{"formula": "LaCuTe2", "sg": "P21/c", "xc": "r²SCAN+rVV10 shifted to the HSE06 gap", "calculated absorption edge offset above E_g [eV]": 0.08, "direct absorption edge (α = 10 μm⁻¹) [eV]": 2.04, "linear absorption coefficient (direct transitions, 589 nm) [per μm]": 12, "ideal solar cell efficiency η (thickness L = 0.5 μm, direct absorption) [%]": 29.9}